With PET-OMAD-S (machine-learned potential), we obtain for Ru₅NiGe₃Si₃ in Imm2 (uniaxial strain ε = +2.4% along [010]) a strain-induced change in total energy of 4.543 meV/atom and a uniaxial stress (+ tensile, − compressive) of 4.661 GPa.
With MACE-MPA-0 (machine-learned potential), we obtain for NdIr₃B₂ in P6/mmm (uniaxial strain ε = +2.4% along [112̄0]) a strain-induced change in total energy of 7.415 meV/atom and a uniaxial stress (+ tensile, − compressive) of 6.974 GPa.